[r2SCAN+U] CrHfO6Sb [P21/c]: net magnetic moment = 0.00 μB per atom
[HSE] GeMn3O8 [Pm]: largest atomic moment = 2.62 μB, magnetisation = 0.29 T, lead of parallel spins over the best other order = -22 meV per magnetic atom
[r2SCAN, with a whole hole] SOF2 (thionyl fluoride) [Pca21]: cross-section at the first peak of the S K edge with a whole hole = 0.768 Mb, first peak of the S K edge with a whole hole = 2477.2 eV, first inflection of the S K edge with a whole hole = 2476.6 eV, tallest peak of the S K edge with a whole hole = 2477.2 eV
[HSE06+D3] Al2As4SnZn [I-4]: net magnetic moment = 0.00 μB per atom
[perturbation theory (r2SCAN)] MgCd2ZnO4 [Imma]: electronic permittivity, as AMSET was given it = 4.8
[r²SCAN] Sc5Zr2TiN8 [I4/mmm]: density = 5.22 g/cm³, energy above competing phases = 18 meV/atom, cohesive energy = 6.77 eV/atom, states at Fermi level = 0.22 per eV per atom
[r²SCAN] Co3Fe4Ni [Im-3m]: formation energy = -0.15 eV per atom
[r2SCAN+rVV10] Ba4N12P6S [I-43m]: density = 4.27 g/cm³, energy above competing phases = 124 meV/atom, cohesive energy = 5.06 eV/atom
[r²SCAN] Be5Al6O14 [P1]: net magnetic moment = 0.00 μB per atom
[r2SCAN-L] BaPdF4 [P42/mmc], element: F: mean shielding of ¹⁹F = 512 ppm, spread of ¹⁹F's shielding between its sites = 0 ppm
[r²SCAN] FeAl4N5 [I-4], (120) surface: surface energy = 2.28 J/m²
[r²SCAN] CNTa4 [C2/m]: net magnetic moment = 0.00 μB per atom
[r²SCAN] NbO3Sr [Imma]: net magnetic moment = 0.00 μB per atom
[r2SCAN with the gap of HSE06, with independent particles] BiCdO2I [Pnma]: film's extinction coefficient k at 193 nm = 1.52, film's refractive index n at 193 nm = 2.32
[r²SCAN] CaCd3O12Sn2Ti2 (1-12) surface [P1]: surface energy = 1.28 J/m²
[r²SCAN] TbFe6Ge4 [R-3m]: bulk modulus = 134 GPa
[Meep, on r2SCAN with the gap of HSE06] ZnTe [F-43m]: wire-grid extinction ratio at 248 nm = 44.9 dB, wire-grid transmittance at 248 nm = 28 %
[r2SCAN+rVV10] CaGa4La (11-24) surface [P6/mmm]: surface energy = 1.25 J/m²
[Boltzmann equation in r2SCAN+U, with Hf's mass set to 51] HfO3V [R3c], temperature: 300, mass of: Hf, mass: 51.0 (remark: without scattering by spins): lattice thermal conductivity along b at 300 K by the Boltzmann equation in r2SCAN+U, with one element's mass changed = 20.53 W/(m K), lattice thermal conductivity along c at 300 K by the Boltzmann equation in r2SCAN+U, with one element's mass changed = 25.18 W/(m K)
[r²SCAN] Re3W [P63/mmc]: volume = 15.1 Å³ per atom
[r2SCANh] GeS4Sn3 [R3]: electronic permittivity = 9.21, lowest optical vibration at Γ = 35 cm⁻¹, highest vibration at Γ, with the longitudinal shift = 309 cm⁻¹
[r2SCAN, from the Fermi surface] As3NaSn4 [R-3m]: mean plasma frequency = 2.64 eV
[AMSET without the carriers' screening of phonons (r2SCAN's bands fitted to HSE06's, with spin-orbit coupling)] Ge2Te3 [P-31m], temperature: 600, bands: hse06, carriers: electrons, doping: 19: mobility of electrons at 600 K by AMSET = 442 cm²/(V s), mobility of electrons at 600 K by AMSET along the second-best axis = 458 cm²/(V s), share of polar phonons in the pure crystal's scattering of electrons at 600 K = 81 %, rate at which polar phonons scatter electrons in the pure crystal at 600 K = 13.9 per ps, mobility with 10¹⁹ electrons per cm³ at 600 K by AMSET = 229 cm²/(V s), conductivity with 10¹⁹ electrons per cm³ at 600 K by AMSET = 367 S/cm
[r²SCAN] AlGaMg2O5 [Cc]: formation energy = -2.75 eV per atom
[HSE] CsCu3S2 [P-3m1]: theoretical band gap = 2.68 eV
[r²SCAN] Li3TaTe4 [I-42m]: formation energy = -0.75 eV per atom
[GGA-PBEsol] B2MgRuTc [Pmc21]: volume = 10.5 Å³ per atom
[HSE] As2S3 [P31]: theoretical band gap = 2.09 eV [experimental value: As2S3 (amorphous): optical gap 2.4 eV (Tauc gap, bulk glass, approximate)]
[r2SCAN+rVV10] Ba3LiSi3Zn2 [P-62m]: formation energy = -0.40 eV per atom
[r2SCAN+U] MgO6Rh2Ti [R3]: share of the heat-carrying phonons' scattering that is by four-phonon collisions at 300 K by the Boltzmann equation in r2SCAN+U = 3.3 %, ratio of the lattice thermal conductivity to the linear expansion at 300 K in r2SCAN+U = 3.09 MW/m
[r²SCAN] CoOs3Sb4Ta3Ti [R3m]: volume = 19.1 Å³ per atom
[r²SCAN] As2CuYZn [P3m1]: lattice thermal conductivity along a at 300 K by the Boltzmann equation in r2SCAN = 4.14 W/(m K), lattice thermal conductivity along b at 300 K by the Boltzmann equation in r2SCAN = 4.14 W/(m K), lattice thermal conductivity along c at 300 K by the Boltzmann equation in r2SCAN = 1.50 W/(m K), free path beyond which half of the heat is carried at 300 K by the Boltzmann equation in r2SCAN = 31.8 nm, mean lattice thermal conductivity with one isotope of each element at 300 K by the Boltzmann equation in r2SCAN = 3.27 W/(m K), share of the heat-carrying phonons' scattering that is by four-phonon collisions at 300 K by the Boltzmann equation in r2SCAN = 19.2 %